DFT results

According to DFT-HSE06, orthorhombic Al3P2As (space group Pmn21) (constrained to the Ga3P2As lattice) has a computed lowest direct band-gap energy E_dir of 1.958 eV. At the DFT-r2SCAN level, monoclinic Zn4BeSe2Te3 (space group Cm) (at 3 GPa) shows a mean atomic volume of 23.8 Å^3/atom.